Formula; Space group; Case; Functional; Result
BeMgCd2Te2Se2; #35; -; r2SCAN-L; formation energy from the elements -0.72 eV atom⁻¹
Rb3CuI2; Immm; +1% biaxial strain in the (001) plane; HSE06 hybrid DFT; minimum optical phonon frequency ω_min at the Γ point (imaginary modes negative) 36.81 cm-1